## Sr3HfNb2O9 (P4/mmm), neutral O vacancy (site 2 of 4), 30-atom cell
r²SCAN results
mean outward displacement of first-shell atoms from the defect site: -0.041 Å
displacement d_max of the most displaced host atom: 0.042 Å

## Ba₃Au₂Zn₂P₄ (P3̄m1, No. 164), P(Au)⁰, supercell of 33 atoms
r²SCAN results
mean outward displacement of first-shell atoms from the defect site: 0.092 Å
displacement d_max of the most displaced host atom: 0.098 Å

## Ni₇Ge₄ (P6̄m2, No. 187), V(Ni)⁰ (site 1 of 4), supercell of 33 atoms
r²SCAN results
mean outward displacement of first-shell atoms from the defect site: -0.068 Å
displacement d_max of the most displaced host atom: 0.194 Å

## ScFe12 (Immm), neutral Fe vacancy (site 2 of 3), 26-atom cell
r²SCAN results
mean outward displacement of first-shell atoms from the defect site: 0.026 Å
displacement d_max of the most displaced host atom: 0.408 Å

## Ru₂InSn (P4/mmm, No. 123), Ru(In)⁰, supercell of 32 atoms
r²SCAN results
mean outward displacement of first-shell atoms from the defect site: -0.053 Å
displacement d_max of the most displaced host atom: 0.054 Å

## In₄Ga₂AlP₇ (R3m, No. 160), V(In)⁰ (site 4 of 4), supercell of 42 atoms
r²SCAN results
mean outward displacement of first-shell atoms from the defect site: -0.187 Å
displacement d_max of the most displaced host atom: 0.282 Å

## K₂Ag₂ZrS₄ (C2, No. 5), V(S)⁰, supercell of 36 atoms
GGA-PBEsol results
mean outward displacement of first-shell atoms from the defect site: -0.386 Å
displacement d_max of the most displaced host atom: 0.812 Å

## Sc₆ZrS₈ (Fm3̄m, No. 225), V(Sc)⁰, supercell of 30 atoms
r²SCAN results
mean outward displacement of first-shell atoms from the defect site: 0.015 Å
displacement d_max of the most displaced host atom: 0.046 Å

## PdAgS₄ (P2/c, No. 13), S(Pd)⁰, supercell of 24 atoms
r²SCAN results
remark: doubtful: the cell's symmetry or starting geometry may have kept it from a lower structure
mean outward displacement of first-shell atoms from the defect site: 0.050 Å
displacement d_max of the most displaced host atom: 0.153 Å

## Ga₅AlAs₄Sb₂ (Pmm2, No. 25), V(Sb)⁰ (next to 2 Al and 2 Ga), supercell of 24 atoms
r²SCAN results
mean outward displacement of first-shell atoms from the defect site: -0.182 Å
displacement d_max of the most displaced host atom: 0.677 Å

## TlCdSb (Pnma, No. 62), Cd(Tl)⁰, supercell of 24 atoms
GGA-PBEsol results
mean outward displacement of first-shell atoms from the defect site: -0.021 Å
displacement d_max of the most displaced host atom: 0.298 Å

## Rb₂ScInCl₆ (R3̄, No. 148), V(Rb)⁰, supercell of 30 atoms
HSE results
mean outward displacement of first-shell atoms from the defect site: 0.277 Å
displacement d_max of the most displaced host atom: 0.481 Å

## Fe₄TiSi₃ (P4/mmm, No. 123), V(Si)⁰ (site 3 of 3), supercell of 32 atoms
r²SCAN results
mean outward displacement of first-shell atoms from the defect site: 0.018 Å
displacement d_max of the most displaced host atom: 0.071 Å

## Ba₄ScBi₃O₁₂ (Im3̄m, No. 229), V(O)⁰ (next to 2 Bi), supercell of 40 atoms
r²SCAN results
mean outward displacement of first-shell atoms from the defect site: -0.068 Å
displacement d_max of the most displaced host atom: 0.133 Å

## Y₂GaSi₂ (P4/mbm, No. 127), Si(Ga)⁰, supercell of 30 atoms
r²SCAN results
mean outward displacement of first-shell atoms from the defect site: -0.021 Å
displacement d_max of the most displaced host atom: 0.021 Å

## Cd₃SnSe₄ (P4/mmm, No. 123), Se(Cd)⁰ (site 1 of 2), supercell of 32 atoms
r²SCAN results
mean outward displacement of first-shell atoms from the defect site: 0.027 Å
displacement d_max of the most displaced host atom: 0.342 Å